Simulation summary

PuRhB4 in Cmmm
functional: r2SCAN
maximum on-site magnetic moment: 4.33 Bohr magnetons
magnetization: 0.00 T
magnitude of the spin polarisation of the Fermi-level density of states: 0.00 %
ferromagnetic stabilization energy relative to the lowest competing magnetic order: -53 meV per magnetic atom